Calculated properties

Calculations on the band of the Si-O stretch of OH bonded to Hf and Si (one mode per cell) at the reacting site before the step O-HfCl3* + iPrOH → O-HfCl2(OiPr)* + HCl (earlier: HfCl4 binds at O-H and loses Cl as HCl) on α-cristobalite SiO2(101) with 4.9 single silanols per nm² (1.6 nm² cell) with PBEsol yield an average interatomic distance in the bonds that stretch of 1.685 Å.

With HSE06, we obtain for a pair made of a Sr dopant on a Hf site and a W dopant on a Hf site in baddeleyite-type hafnia (charge -1, spin 1/2, about C1 symmetry, nucleus: O with 1 W at 1.91 Å, 1 Hf at 2.07 Å and 1 Sr at 2.46 Å, 1.91 Å from the atom with the most spin) an isotropic hyperfine interaction with the oxygen-17 nucleus of 0.30 MHz, an axial component of the ¹⁷O hyperfine tensor, (A∥ − A_iso)/2 of -10.9 MHz, a spin density integrated over the atom's Voronoi cell of 0.067 electrons and a Np↑ − Np↓ in the atom's PAW sphere of 0.032 electrons.

With rev-vdW-DF2, we obtain for the band of the antisymmetric Si-C stretch of CH3 bonded to Si (mixed with the rock of CH3 bonded to Si; 2 modes per cell) at the reacting site after the step O-H* + SiMe3(NMe2) → O-SiMe3* + HNMe2 on a-InGaZnO₄ (6.9 OH/nm²) (cell covering 1.2 square nanometres) (remark: one small patch, and a learned potential made the glass; the product may have lower forms) an average interatomic distance in the bonds that stretch of 1.879 Å.

With HSE06-D3(BJ)//r2SCAN+rVV10 with a CCSD(T) cluster correction, we obtain for the etch step (*Si)3SiBr + H2O(g) → (*Si)3Si(OH) + HBr(g) (H2O replacing Br) on Si(111):Br (1 Br per top Si) (computational cell spanning 1.15 nm² in the surface plane) (remark: not checked against measurements) an E_ads = E(surface + reactant) − E(surface) − E(reactant) of -0.14 eV, a net energy change from isolated reactants to isolated products of 0.18 eV, a reaction energy before product desorption (relative to isolated reactants) of -0.13 eV and an E_des of the gaseous product of 0.31 eV.

With r2SCAN ΔSCF on r2SCAN+rVV10 geometries, we obtain for a surface Zr atom (bonded to 6 O, and to N of the adsorbate; 1.6 Å below the adsorbate-free surface's top heavy atom) beside intact adsorbed SiH2(NHtBu)2 on hydroxylated monoclinic ZrO2(-111), with 4.5 bridging OH per nm² (coverage 0.75 per nm²) (remark: its lab check passed, but had no case like this; its calibration, in a metal, may not carry over; a bond of the surface opens; less sure for a transition metal in a compound) a BE(Zr 3d5/2) relative to E_vac of the surface prior to adsorption (single-line experimental calibration) of 185.91 eV.

Calculations on the reaction Mo(CH2CHCH2)Cp(CO)2* → Mo(CH2CHCH2)Cp(CO)* + CO* on Mo(321) precovered with 6.6 CO per nm² (1.67 nm² of surface per periodic cell) with rev-vdW-DF2 (remark: this method missed its lab check on clean surfaces' barriers; an adsorbate's ring lies on the surface, and has nearly left its metal; the saddle has no imaginary mode on a rigid slab; the saddle is mainly another motion than the bond's breaking) yield an activation energy from the adsorbed reactant of 0.24 eV.

Calculations on a pair made of a W dopant on a Hf site and an O vacancy in HZO (HfZrO₄) in Pc (polar orthorhombic phase, Hf and Zr in alternate (001) planes, charge +3, spin 1/2, on the O site with 2 Hf and 2 Zr at a mean 2.19 Å, about C1 symmetry, nucleus: W with 6 O at 1.81 to 2.13 Å, part of the defect and with the most spin) with PBEsol on HSE06 geometries (remark: transition-metal guests' couplings missed their lab check; the orbital term is left out, and may be large; the isotropic part lacks core polarization) yield a ¹⁸³W anisotropic HFCC (A∥ − A_iso)/2 of -31.7 MHz.

Calculations on gaseous V(OH)4 (name: tetrahydroxovanadium) with binary-encounter-Bethe (BEB) theory on Hartree-Fock orbitals with an ωB97M-V threshold (remark: not checked against measurements; its ionization threshold is unsure) yield a 10 eV total electron ionisation (EI) cross-section of 0.0520 Å² and a 12 eV total electron ionisation (EI) cross-section of 0.147 Å².

With transition-state theory on r2SCAN+rVV10, we obtain for the reaction Si-Si + CH3OH → Si-OCH3 + H-Si of one molecule with one Si-Si bond in a-Si:H (10% H, H₁₂Si₁₀₈ cell) (at one 2.45 Å bond picked for a low transition state, with the attacked Si bonded to 1 H and 3 Si, and the leaving Si to 4 Si at angles of 109°, 119° and 122° to the bond) (remark: not checked against measurements; a learned potential made the glass; no tunnelling or back reaction) a log10 prefactor (s⁻¹, incl. ZPE term, 25 °C) of 13.2, a log10 rate coefficient (s⁻¹, molecule already at the bond, 400 °C) of 3.2, a log10 prefactor (s⁻¹, incl. ZPE term, 400 °C) of 12.2, a log10 rate coefficient (s⁻¹, molecule already at the bond, 900 °C) of 6.7 and a log10 prefactor (s⁻¹, incl. ZPE term, 900 °C) of 11.9.

Calculations on a Cu dopant on a Ti site in rutile titanium dioxide (M_tot = 2 μ_B at q = -1, M_tot = 1 μ_B at q = -2) with DD-r2SCAN + one-dimensional multiphonon theory with HSE06 coupling (remark: depends on the cell's size; the host also self-traps holes; other routes probably dominate; such values missed their lab check badly, and real capture can be far faster) yield a direct MPE hole capture cross section at 300 K (initial charge -2) of 8.1e-18 cm².

Calculations on the gas-phase ion-pair formation e⁻ + Hf(iPr)(NMe2)3 → Hf(iPr)(NMe2)2⁺ (rearranged) + NMe2⁻ + e⁻ with r2SCAN-D4//ωB97X-D3(BJ) (remark: not checked against measurements) yield a thermodynamic threshold energy at 0 K of 8.88 eV.

With PBEsol, we obtain for La:ZrO₂ in the antipolar Pbca phase, 12.5 cation% La, with compensating V_O on 3.12% of O sites (Zr₂₈La₄O₆₂ SQS supercell, one configuration, matched to the polar phase's (001) plane at 0% biaxial strain, own lowest-energy orientation) (remark: not checked against measurements) a shortest pseudocubic lattice parameter of 5.127 Å, an intermediate axis length of the pseudocubic unit cell of 5.168 Å and a longest pseudocubic lattice parameter of 5.257 Å.

With r2SCAN-D4/SMD//B3LYP-D4, we obtain for the cleavage of the Al–P bond by HBr in water for the Al(OH)₂(H₂O)-PH₂ cluster model of AlP (via initial addition of the incoming ligand to the metal, 1 M etchant as a preformed complex, 3 added explicit waters) (remark: this method missed its lab check; the metal has fewer neighbors than in many solids, so may react far more easily than its film; the metal may hold too few waters; ωB97M-V's barriers on metals are below measured ones) a Δ‡G at 25 °C (greatest increase from the reactants or any preceding local minimum) of 40.4 kJ/mol and a log10 of the per-bond transition state theory rate in s⁻¹ at 25 °C with 1 M preformed etchant complex of 5.7.

With r2SCAN+rVV10, we obtain for the band of the bend of CH bonded to two C, Pt and Ru (mixed with the twist of CH2 bonded to C and Ru; the 3rd highest in wavenumber of 8 such; one mode per cell) at the reacting site after the step Pt(MeCp)Me3 → C9H15Pt* + H* (Pt(MeCp)Me3 dissociates at a C-H bond of the ring's methyl) on Ru(0001) with no preadsorbed species (cell covering 1.0 square nanometres) (remark: such values missed their lab check in r2SCAN+rVV10; the product may have lower forms) a harm. freq. of 1216 1/cm and a harmonic frequency with H replaced by D of 967 1/cm.

With r2SCAN+rVV10//rev-vdW-DF2, we obtain for the reaction Al(CH3)2Cl* → Al(CH3)2* + Cl* on Al/Rh-terminated RhAl(110) precovered with 11.9 F per nm² (1.01 nm² cell) (remark: the same calculation in rev-vdW-DF2 missed its lab check on clean surfaces' barriers; the surface itself rearranges; the layer rearranges into a higher form than its reference, and a lower one may exist; an adsorbed state may be short-lived; it may split as it lands; the layer has a lower arrangement that the search missed; may include a further rebuilding of the surface) an activation energy from the adsorbed reactant of 0.40 eV.

With r²SCAN, we obtain for a Ga atom (bonded to 4 O; 3.62 Å from the defect) at interstitial H (charge -1; as H on metal; nearest metals Zn at 1.7 Å, Ga at 1.7 Å, Zn at 2.7 Å, Zn at 3.0 Å and Zn at 3.1 Å) in gallium zinc oxide (amorphous, 1 Ga per 2 Zn) (remark: not checked against measurements; a learned potential made the glass; usually not the lowest form at this charge; without the cell's charged background, about 0.2 eV higher per unit of positive charge; with the core hole its sign may differ) an initial-state ΔBE(Ga 1s) vs. the Ga mean in the defect-free film of 0.29 eV and a defect-induced initial-state shift in the Ga 1s binding energy of the same atom of 0.15 eV.

With HSE06, we obtain for an Os dopant on a Ga site in beta-gallium(III) oxide in C2/m (charge +1, spin 1, on the Ga site with 6 O at a mean 2.00 Å, about Cs symmetry, nucleus: Ga with 6 O at 1.92 to 2.09 Å, 3.11 Å from the atom with the most spin, mean of 2 alike) (remark: the isotropic part lacks core polarization) an isotropic hyperfine parameter a(⁶⁹Ga) of -13.5 MHz and a Ga-69 dipolar hyperfine constant A_dip (A∥ = A_iso + 2A_dip) of 0.44 MHz.

With PBE0-D3(BJ)//ωB97X-D3(BJ), we obtain for the gas-phase dissociative ionization e⁻ + Zr(NMe2)3(OSiH3) → Zr(NMe2)2(OSiH3)⁺ + NMe2 + 2 e⁻ (remark: not checked against measurements) a thermodynamic threshold energy at 0 K of 9.22 eV.

With r2SCAN with half a core hole, we obtain for an O atom (neighbours Zn at 1.92 Å (which has 4 O), In at 2.08 Å (5 O), Zn at 2.14 Å (4 O), In at 2.20 Å (6 O)) in indium zinc oxide (amorphous, 1 In per 2 Zn) (pristine structure from quench run 2, 1 eV line broadening, absolute energy scale set by the measured peak of ZnO) (remark: not checked against measurements; a learned potential made the glass) an oxygen K-edge photoabsorption cross section at peak 1 of 4 of 1.00 Mb, an O K-edge XAS peak cross-section (peak 2 of 4) of 0.94 Mb, a photoabsorption cross-section σ at the 3rd of 4 O K-edge peaks of 0.84 Mb and an O K-edge absorption cross section at the 4th of 4 peaks of 0.71 Mb.

With r²SCAN, we obtain for vacancy-mediated migration of Zn in trinickel silicide (Ni₃Si) in Pm3̄m (substitutional on the Ni site, paired with V_Ni) (remark: not checked against measurements) a vacancy–solute binding energy, positive for attraction of 0.15 eV.

Calculations on the reaction S-S + H2O → S-OH + H-S of one molecule with one S-S bond in non-crystalline GeS₂ (representative site, S–S bond 2.02 Å, attacked S bound to 1 S and 1 Ge, leaving S bound to 1 S and 1 Ge at 105° to the bond) with r2SCAN+rVV10 (remark: a learned potential made the glass) yield a calculated band gap at Γ of the host cell before the molecule is added of 1.73 eV, a calculated zone-center band gap of the supercell with the intact molecule next to the reaction site of 1.72 eV and a calculated supercell band gap at Γ in the product state of 1.74 eV.

With r2SCAN+rVV10, we obtain for the reaction O-H* + NbF5 → O-NbF4* + HF (first ligand exchange) on hydroxylated α-Al₂O₃(0001) with 15.3 bridging OH per nm² (calculated in a cell of 1.37 square nanometers) (remark: not checked against measurements) a net energy change from isolated reactants to isolated products of -1.43 eV, a reaction energy ΔEr before product desorption, referenced to the separated reactants of -2.19 eV and an energy of desorption of the volatile reaction product of 0.76 eV.

With HSE06 ΔSCF on r2SCAN+rVV10 geometries, we obtain for an O atom (bonded to H and C) of intact adsorbed HCOOH on bare GaAs(110) (coverage 0.74 per nm²) (remark: its lab check passed, but had no case like this; less sure, as electrons probably drifted into a level that the hole pulls down) a BE(O 1s) relative to E_vac of the surface prior to adsorption (single-line experimental calibration) of 539.19 eV.

Calculations on a pair made of an O dopant on a C site and an O dopant on a C site in 3C-silicon carbide (3C polytype, charge state +2, point group Cs) with RPBE at r2SCAN's lattice yield a mean O–Si distance over 3 neighbors of the defect O with the shorter nearest-Si distance of 1.818 Å and an average distance to 3 neighbouring Si atoms from the defect O whose closest Si is further away of 1.873 Å.

With ωB97X-D3(BJ), we obtain for the reactant-side complex (gas-phase protolysis, Hf(CH₃O)₄ + N₂H₄ → Hf(NH₂NH)(CH₃O)₃ + CH₃OH) (singlet spin state) an entropy relative to the separated reactants at 298 K and 1 bar of -158.3 J/(mol K) and a total Hirshfeld charge of the reactant 1 fragment of -0.20 e.

Calculations on W at the coincidence interface of Cu(111) with Ta-terminated trigonal Ta2N(0001) (substituting for Cu 1.0 Å from the interface plane, one solute atom per 0.72 nm², matched at 13:9 surface cells, rotated by 13.9°, Ta2N strained by -1.2% and -1.2%) with r²SCAN (remark: not checked against measurements; an idealized interface, with no sites tried inside the Ta2N) yield a segregation energy ΔE_seg from a bulk Cu substitutional site (negative if bound) of -0.96 eV.

Calculations on a single Ti adatom on 1.5% biaxially tensile-strained Cu(110) with r2SCAN+rVV10 (remark: not checked against measurements; the adatom is metastable, as it's lower once it enters or rearranges the surface) yield an Ed (hopping, easiest direction) of 0.213 eV and a hopping diffusion barrier along the second easiest direction of 1.492 eV.

Calculations on Ta-site B in amorphous Ta₄₀W₃₅Si₂₅ (average over sites) with r²SCAN (remark: not checked against measurements; a learned potential made the glass; some hops differ from the host atom's; only 1 site gave a value; sites were chosen for an easy hop of the host's atom) yield a solute–vacancy binding energy for an adjacent Ta vacancy (positive = attraction) of -0.16 eV and an excess activation energy of vacancy-mediated hopping over Ta's own (hop barrier difference less vacancy binding) of -0.50 eV.

With r2SCAN ΔSCF on r2SCAN+rVV10 geometries, we obtain for a Zn atom (in C2H5Zn; bonded to C, and to C of the surface) of the adsorbed product of the step C-H* + ZnEt2 → C-ZnEt* + C2H6 on diamond(111) face saturated with one H per topmost C atom (θ = 1.14 nm⁻²) (remark: not checked against measurements; the product may have lower forms) a Zn 2p3/2 XPS shift relative to Zn bonded to 2 C in diethylzinc vapor of -2.06 eV, an initial-state part of the Zn 2p3/2 shift (relative to Zn bonded to 2 C in gaseous ZnEt2) of -0.30 eV and a final-state (screening) part of the Zn 2p3/2 shift (relative to Zn bonded to 2 C in gaseous ZnEt2) of -1.76 eV.

Calculations on the ligand transfer F* + BBr3 → Br* + BFBr2, which hands Br to a top Al atom (originally bonded to 5 F) on α-AlF₃(011̄2) (CN = 5 site) (simulation cell with a 1.92 nm² cross-section parallel to the surface) with r2SCAN+rVV10 (remark: not checked against measurements; the ligand ends on another atom) yield a reaction energy from the most stable bound state found to the separated products of 1.30 eV.

With HSE06, we obtain for an oxygen–silicon divacancy in zircon (ZrSiO₄) (charge -1, spin 1/2, about C1 symmetry, nucleus: O with 2 Zr at 1.92 to 2.00 Å, 2.6 Å from the atom with the most spin) (remark: this charge is never the stable one) an oxygen-17 hyperfine interaction tensor eigenvalue closest to zero of -5.34 MHz, an oxygen-17 hyperfine interaction tensor eigenvalue with the middle absolute value of -5.77 MHz, an oxygen-17 hyperfine interaction tensor eigenvalue farthest from zero of -16.6 MHz and an A_iso^core(¹⁷O) of 2.64 MHz.

Calculations on a pair made of a B dopant on a Si site and a Si vacancy in zinc-blende SiGe in F4̄3m (alloy with ordered site occupancy, spin-only moment 0 μ_B at charge state +1, 1 μ_B at charge state 0) with r²SCAN (remark: the same atoms are lower as another defect; one charge would lose its carrier to a band; such values missed their lab check) yield a PL FWHM (0 K, electron capture, initial charge +1) of 0.06 eV.